Compound	Functional	Remark	Activation energy (E_a) relative to the adsorbed reactant state [eV]
the reaction SiCl2OH* → SiCl2* + OH* on Si-terminated tetragonal MoSi2(112)	optB88-vdW//rev-vdW-DF2	the same calculation in rev-vdW-DF2 missed its lab check	0.05